Calculated properties

[r2SCAN] Ta2O5 (space group Cmmm), Zr substituting for Ta, 1 in 8 (remark: doubtful: it includes the strain energy of another functional's geometry): substitution energy = 1.06 eV
[PBE] CrO2, (001) surface slab, approx. thickness 7 Å, Se instead of the outermost O: work function = 4.85 eV
[PBE] In4Ga2PNAs4 (space group No. 21), substitutional S impurity at the As site (site 2 of 2), doped with 12.5% sulfur: lattice constant a = 5.798 Å, lattice constant b = 17.42 Å, lattice constant c = 5.827 Å, mean distance from the doped site to its 4 nearest neighbours = 2.586 Å, change in volume per atom = 0.070 %
[PBE] Ni (space group Fm-3m), (111) surface, 4.1 Å film: density of states within about 0.2 eV of the Fermi level = 1.893 states/eV per atom, spin polarisation near the Fermi level = -80.72 %, largest spin moment on one atom = 0.763 μB
[PBE] HfZrSnSe6, neutral Hf vacancy in a sheet, 36-atom cell: calculated gap between filled and empty levels = 0.000 eV
[PBE] Al2InP2As (space group No. 8): formation energy = -0.45 eV per atom
[PBEsol] Sn2GeSi (space group No. 160), (11-20) surface plane, hydrogen-terminated film, 4.3 Å thick: electron affinity = 3.22 eV
[optB88-vdW] B2 TiZn (space group No. 221), (110) surface plane, 4.4 Å thick film: calculated band gap = 0.00 eV